First-principles data

TASK gives an As vacancy near the heterointerface of In₀.₅Al₀.₅As grown pseudomorphically on In₀.₅Ga₀.₅As(001) (distance into In₀.₅Ga₀.₅As from interface 1: 6.6 Å, first coordination shell of 2 Ga and 2 In) (remark: one site in one model; not converged with the cell's size; the same calculation in HSE06 missed its lab check) an E(+1/-1) − EV, with EV of In₀.₅Ga₀.₅As of 0.69 eV.

TASK gives an As vacancy near the interface of Al₂O₃ on cation-terminated In₀.₅Ga₀.₅As(001) (depth 2.0 Å into In₀.₅Ga₀.₅As from interface 1 (top cation-terminated In₀.₅Ga₀.₅As(001)/Al₂O₃ interface), bonded to 2 Ga and 2 In) (remark: one site in one model; includes a wider rearrangement of the stack; the same calculation in HSE06 missed its lab check) an E(+1/-1) − EV, with EV of In₀.₅Ga₀.₅As of 0.53 eV.

HISS predicts that a P vacancy with added F near the interface of pseudomorphic In₀.₅Ga₀.₅As on InP(001) (at a depth of 2.3 Å in the InP from interface 1) (remark: one site in one model; one charge is only metastable; includes a wider rearrangement of the stack; its depth differs with its charge; the same calculation in HSE06 missed its lab check) has an E(0/-1) − EV, with EV of In₀.₅Ga₀.₅As of 1.49 eV, an E(0/-2) − EV, with EV of In₀.₅Ga₀.₅As of 1.42 eV and an E(-1/-2) − EV, with EV of In₀.₅Ga₀.₅As of 1.35 eV.